First-principles data

According to WC, lanthanum yttrium oxide (LaYO3) [P3m1] (biaxial ε_∥ = +0.75%, (10-10) plane) has a computed band gap of 3.96 eV.
According to SevenNet-l3i5 (machine-learned potential), Hf2SnBaO6 [P4/mmm] has a bulk modulus of 161 GPa.
At the PBEsol+D3(BJ) level, BiSbSeTe2 [P21/m] (+2.4% biaxial strain in the (010) plane) (remark: doubtful: the gap is so narrow that the bands may be crossed or inverted) shows a computed band gap of 0.03 eV.
According to GW (G₀W₀@PBE), scandium tantalate (ScTaO4) [P2_1] (biaxial ε_∥ = +4.5%, (100) plane) has a computed band gap of 4.30 eV.
At the rev-vdW-DF2 level, SnGeO2 [Pmn2_1] (remark: doubtful) shows a mean electron mass of 0.51 m_e.
At the DFT-PBE level, NbTaS5 [I4mm] shows a volume of 34.5 Å³/atom.
According to DFT-PBEsol, L11 CuPt has a volume of 13.4 Å³/atom.
According to DFT-PBE, Al2CS [R3m] (+0.5% [1-100] uniaxial strain) has an energy relative to the unstrained cell of 0.179 meV/atom and a uniaxial stress, positive in tension of 0.931 GPa.
At the PBEsol+SOC level, PdTiSi2 [P2_1/m] (biaxial ε_∥ = +2.4%, (100) plane) shows a density of states within about 0.2 eV of the Fermi level of 0.345 states/eV per atom.
According to DFT-PBE, layered LiMoO2 [R-3m] (remark: doubtful: it includes the strain energy of another functional's geometry) has an energy of formation of -1.83 eV/atom.
According to DFT-PBEsol, Fe3Pd [Fm-3m] has a net moment of 2.18 μB/atom.
At the PET-OMat-S (machine-learned potential) level, GaBNSb [R3m] (remark: doubtful: it includes the strain energy of another functional's geometry) shows an energy of formation of 0.08 eV/atom.
At the SCAN level, α-Ti [P63/mmc] shows a density of states within about 0.2 eV of the Fermi level of 0.956 states/eV per atom and a mean Fermi velocity of 3.080 10⁵ m/s.
According to DFT (LDA), Sn3CuAu2 [Cm] (biaxial ε_∥ = -2%, (010) plane) (remark: doubtful) has a density of states within about 0.4 eV of the Fermi level of 0.365 states/eV per atom.
At the DFT-PBEsol level, CuBiTe2 [P-4m2] shows a density of 6.635 g/cm³, a mean distance to the nearest neighbour of 2.680 Å, a lattice constant a of 4.488 Å, a lattice constant c of 6.558 Å and a mean distance from the Bi site to its 4 nearest neighbours of 3.035 Å.
At the DFT-PBEsol level, CuPt-ordered In2PAs [R3m] shows a lowest optical phonon at the zone centre (negative if imaginary) of 46.02 cm⁻¹.